- Li2ReCl6, atomically thin sheet: DFT (PBE) lattice constant a 6.292 Å, thickness excluding van der Waals radii 2.727 Å
- Bi5SbSeTe8, sheet: HSEsol electron affinity (EA) 4.46 eV